Calculated properties

α-NaCoO2 (+0.5% [1-100] uniaxial strain) was studied in DFT (PBEsol), where its wavenumber of the lowest-lying optical phonon at the Brillouin zone centre (negative if imaginary) equals 196.9 cm-1. Ag3Ga2 (P-3m1) was studied in PET-MAD-S 1.6 (machine-learned potential), where its wavenumber of the lowest-lying optical phonon at the Brillouin zone centre (negative if imaginary) equals 49.19 cm-1.